Calculated properties

Crystal & Space group & Method & Remark & Formation energy [eV/atom] \\
\hline
Nb$_3$TiC$_4$ & Pm$\bar{3}$m & LDA & - & -0.73 \\
TlScTe$_3$ & Cmc2$_1$ & optB88-vdW & doubtful: it includes the strain energy of another functional's geometry & -0.63 \\
GaTi$_4$GeN$_2$ & P$\bar{6}$m2 & LDA & - & -1.47 \\
InAl$_2$ & Pmmn & mBEEF & - & 0.13 \\
LuCsO$_2$ & P6$_3$/mmc & LDA & doubtful: it includes the strain energy of another functional's geometry & -2.94 \\
SrSiAs2 & I-42d & LDA & - & -0.63 \\
CaPd2Ge2 & I4/mmm & GGA-PBEsol & - & -0.75 \\
Zr$_2$ScMg & Pmm2 & LDA & - & 0.01 \\